Computed values

crystal; case; theory; remark; C_Q(¹⁷O) [MHz]
reduced-density amorphous InGaZnO4 (ρ = 5.24 g cm⁻³); "O atom (bonded to 2 In and 1 Zn; 3.63 Å from the defect) at interstitial H (charge +1; as a hydroxyl; nearest metals In at 2.6 Å, Zn at 2.7 Å, Zn at 2.7 Å, Zn at 2.7 Å and Ga at 3.3 Å)"; HSE06 on r²SCAN geometries; "such values missed their lab check; a learned potential made the glass"; 5.56